1. B2 YMg (Pm-3m), r2SCAN structure: PBEsol ⟨v$_F$⟩ 3.42 ×10⁵ m/s
2. Al2NiSc (Cmcm), r2SCAN structure, axes a < c < b: PBEsol ⟨v$_F$⟩ 4.91 ×10⁵ m/s
3. Mo5Ge3C (P63/mcm), r2SCAN structure: r2SCAN ⟨v$_F$⟩ 3.19 ×10⁵ m/s
4. Li-Pt-Ga compound LiPtGa$_2$ (#225), relaxed using the r2SCAN functional: r2SCAN with spin–orbit coupling ⟨v$_F$⟩ 11.0 ×10⁵ m/s
5. potassium (K) (#63), crystal structure from r²SCAN, cell edges a, b, c in order of increasing length: HSE06 (remark: in the main functional it relaxed into a higher symmetry) ⟨v$_F$⟩ 9.03 ×10⁵ m/s
6. Pd-Be compound PdBe$_5$ (#216), relaxed using the r2SCAN functional: LAK ⟨v$_F$⟩ 5.42 ×10⁵ m/s
7. La-Pd-Pb compound LaPdPb (#189), relaxed using the r2SCAN functional: HSE06 ⟨v$_F$⟩ 4.55 ×10⁵ m/s
8. Sr-Au-Zn compound Sr$_2$Au$_6$Zn$_3$ (#167), relaxed using the r2SCAN functional: r2SCAN with spin–orbit coupling ⟨v$_F$⟩ 6.25 ×10⁵ m/s
9. Mg-Hg compound Mg$_5$Hg$_3$ (#193), relaxed using the r2SCAN functional: r2SCAN ⟨v$_F$⟩ 9.89 ×10⁵ m/s
10. zirconium carbosulfide MAX phase, relaxed using the r2SCAN functional: PBEsol ⟨v$_F$⟩ 6.22 ×10⁵ m/s
11. Pt3O4 (Pm-3n), r2SCAN structure: r2SCAN with spin–orbit coupling ⟨v$_F$⟩ 3.29 ×10⁵ m/s
12. Ni$_2$Ta$_9$S$_6$ (nickel tantalum sulfide) (#189), relaxed using the r2SCAN functional: r2SCAN with spin–orbit coupling ⟨v$_F$⟩ 1.97 ×10⁵ m/s
13. Sc-Ru-In compound Sc$_2$RuIn (#123), relaxed using the r2SCAN functional: r2SCAN ⟨v$_F$⟩ 6.91 ×10⁵ m/s
14. Li-Mg-Pb compound Li$_2$MgPb (#225), relaxed using the r2SCAN functional: HSE06 ⟨v$_F$⟩ 10.2 ×10⁵ m/s
15. TiAl3-type Ga$_3$Hf, relaxed using the r2SCAN functional: PBEsol ⟨v$_F$⟩ 8.78 ×10⁵ m/s
16. InTaS$_2$ (indium tantalum sulfide) (#194), relaxed using the r2SCAN functional: r2SCAN (remark: without dispersion, so weakly bound layers or chains may lie too far apart) ⟨v$_F$⟩ 5.17 ×10⁵ m/s
17. ScRhGe (scandium rhodium germanide) (#62), r²SCAN meta-GGA geometry, axes labelled c, a, b from longest to shortest: r2SCAN with spin–orbit coupling ⟨v$_F$⟩ 3.78 ×10⁵ m/s
18. Y-Pd-In compound Y$_5$Pd$_2$In$_4$ (#55), r2SCAN-optimized geometry with lattice parameters c < a < b: HSE06 ⟨v$_F$⟩ 4.61 ×10⁵ m/s
19. CaBe2Ge2-type Ge$_2$LaPt$_2$, relaxed using the r2SCAN functional: r2SCAN with spin–orbit coupling ⟨v$_F$⟩ 5.26 ×10⁵ m/s
20. LaOs4Sb12 (Im-3), r2SCAN structure: HSE06 ⟨v$_F$⟩ 3.11 ×10⁵ m/s
21. TiPtSi (titanium platinum silicide) (#62), r²SCAN meta-GGA geometry, axes labelled c, a, b from longest to shortest: PBEsol ⟨v$_F$⟩ 2.26 ×10⁵ m/s
22. YRuB$_2$ (yttrium ruthenium boride) (#62), r²SCAN meta-GGA geometry, axes labelled c, a, b from longest to shortest: PBEsol ⟨v$_F$⟩ 1.96 ×10⁵ m/s
23. L12 Pt3In (Pm-3m), r2SCAN structure: r2SCAN with spin–orbit coupling ⟨v$_F$⟩ 3.94 ×10⁵ m/s
24. antiperovskite InNSc$_3$ (#221), relaxed using the r2SCAN functional: PBEsol ⟨v$_F$⟩ 3.47 ×10⁵ m/s